Q: What does r²SCAN give for rhombohedral LiTaWO₆ [R3]?
A: The hydrostatic charge constant (dh) is 8.4 pC/N, the minimum principal piezoelectric strain coefficient for a field along the polar axis is -0.5 pC/N, the maximum shear piezoelectric coefficient is 112.3 pC/N and the largest squared coupling factor of the thickness-shear mode is 58.6 %.

Task: estimate the r²SCAN result for rhombohedral CaLaNSe [R3m].
Answer: hydrostatic charge constant (dh) 4.8 pC/N, minimum principal piezoelectric strain coefficient for a field along the polar axis -0.2 pC/N, maximum shear piezoelectric coefficient 52.6 pC/N and largest squared coupling factor of the thickness-shear mode 15.4 %

Q: What does r²SCAN give for ferroelectric orthorhombic zirconia?
A: The hydrostatic charge constant (dh) is 8.6 pC/N, the minimum principal piezoelectric strain coefficient for a field along the polar axis is 1.9 pC/N, the maximum shear piezoelectric coefficient is 8.6 pC/N and the largest squared coupling factor of the thickness-shear mode is 2.5 %.

Q: What does r²SCAN give for monoclinic Ga₂O₃ (gallium oxide) [Cc]?
A: The hydrostatic charge constant (dh) is 21.1 pC/N, the maximum shear piezoelectric coefficient is 50.8 pC/N and the largest squared coupling factor of the thickness-shear mode is 30.5 %.

Task: estimate the r²SCAN result for hexagonal Li₈GeO₆ [P6₃cm].
Answer: hydrostatic charge constant (dh) 1.5 pC/N, minimum principal piezoelectric strain coefficient for a field along the polar axis 0.3 pC/N, maximum shear piezoelectric coefficient 0.7 pC/N and largest squared coupling factor of the thickness-shear mode 0.0 %

Task: estimate the r²SCAN result for rhombohedral BiGaO₃ [R3c].
Answer: hydrostatic charge constant (dh) 27.7 pC/N, minimum principal piezoelectric strain coefficient for a field along the polar axis 5.5 pC/N, maximum shear piezoelectric coefficient 373.7 pC/N and largest squared coupling factor of the thickness-shear mode 74.4 %